Simulation summary

PBEsol gives wurtzite GaN with Mg on 25% of the cation sites and Sn on 25% of the cation sites (stress-free, one quasi-random Ga24Mg12Sn12N48 cell) (remark: not checked against measurements; the gap is narrow, which makes responses unsure) a square of the thickness-mode electromechanical coupling factor kt of 4.3 %. PBEsol predicts that AlN in the B4 (wurtzite) structure (+3% biaxial strain in the (0001) plane of the film) (remark: the same calculation in r2SCAN+rVV10 missed its lab check) has a square of the thickness-mode electromechanical coupling factor kt of 17.1 %. r2SCAN gives B4-type GaN with 16.7% of its cation sites occupied by Sc, columnar dopant ordering along the c axis (relaxed lattice, Ga40Sc8N48 simulation cell) (remark: not checked against measurements) a square of the thickness-mode electromechanical coupling factor kt of 3.8 %. r²SCAN+rVV10 gives wz-AlN with a cation-site La concentration of 33.3% ((0001) thin film under -2% biaxial strain, one quasirandom Al32La16N48 supercell) (remark: this method missed its lab check) a square of the thickness-mode electromechanical coupling factor kt of 1.5 %. r²SCAN+rVV10 predicts that wurtzite AlN with Mg on 4.17% of the cation sites and Zr on 4.17% of the cation sites (stress-free, one quasi-random Al44Mg2Zr2N48 cell) (remark: this method missed its lab check) has a square of the thickness-mode electromechanical coupling factor kt of 8.9 %. PBEsol gives Mg-Si co-doped wurtzite Al0.75Sc0.25N with 2.08% Mg and 2.08% Si on the cation sites (unstressed, disorder represented by a single Al34Sc12SiMgN48 quasirandom cell) (remark: the same calculation in r2SCAN+rVV10 missed its lab check) a square of the thickness-mode electromechanical coupling factor kt of 16.9 %. HSE06 predicts that Mg-V co-doped wurtzite AlN with 4.17% Mg and 2.08% V on the cation sites (unstressed, disorder represented by a single Al45Mg2VN48 quasirandom cell) (remark: the same calculation in r2SCAN+rVV10 missed its lab check) has a square of the thickness-mode electromechanical coupling factor kt of 7.3 %. PBEsol gives wz-ZnO with a cation-site Sr concentration of 25% (unstressed, disorder represented by a single Zn36Sr12O48 quasirandom cell) (remark: not checked against measurements) a square of the thickness-mode electromechanical coupling factor kt of 12.0 %. r²SCAN+rVV10 gives Zr-substituted wurtzite AlN (cation-site fraction 6.25%) with compensating cation vacancies (cation-site fraction 2.08%) ((0001) thin film under -1% biaxial strain, one quasirandom Al44Zr3N48 supercell) (remark: this method missed its lab check) a square of the thickness-mode electromechanical coupling factor kt of 10.3 %. r²SCAN+rVV10 gives wurtzite AlN with Sc on 25% of the cation sites ((0001) film at -2% biaxial strain, one quasi-random Al36Sc12N48 cell) (remark: this method missed its lab check) a square of the thickness-mode electromechanical coupling factor kt of 8.6 %. LDA predicts that Ca-Si co-doped wurtzite GaN with 25% Ca and 25% Si on the cation sites (unstressed, disorder represented by a single Ga24Ca12Si12N48 quasirandom cell) (remark: not checked against measurements) has a square of the thickness-mode electromechanical coupling factor kt of 6.0 %. PBEsol gives wz-AlN with a cation-site Gd concentration of 16.7% ((0001) thin film under +1% biaxial strain, one quasirandom Al40Gd8N48 supercell) (remark: the same calculation in r2SCAN+rVV10 missed its lab check) a square of the thickness-mode electromechanical coupling factor kt of 11.4 %. LDA predicts that wurtzite AlN with Zn on 8.33% of the cation sites and Ti on 8.33% of the cation sites (stress-free, one quasi-random Al40Zn4Ti4N48 cell) (remark: the same calculation in r2SCAN+rVV10 missed its lab check) has a square of the thickness-mode electromechanical coupling factor kt of 9.8 %. LDA predicts that wurtzite GaN with Ca on 4.17% of the cation sites and Zr on 4.17% of the cation sites (stress-free, one quasi-random Ga44Ca2Zr2N48 cell) (remark: not checked against measurements) has a square of the thickness-mode electromechanical coupling factor kt of 3.1 %. LDA predicts that wurtzite Al0.67Sc0.33N alloyed with Ca at 2.08% of the metal sites and O at 2.08% of the non-metal sites (unstressed, disorder represented by a single Al31Sc16CaN47O quasirandom cell) (remark: the same calculation in r2SCAN+rVV10 missed its lab check) has a square of the thickness-mode electromechanical coupling factor kt of 29.7 %. r2SCAN gives wurtzite AlN with Mg on 25% of the cation sites and Ta on 12.5% of the cation sites ((0001) film at +1% biaxial strain, one quasi-random Al30Mg12Ta6N48 cell) (remark: the same calculation in r2SCAN+rVV10 missed its lab check) a square of the thickness-mode electromechanical coupling factor kt of 19.7 %.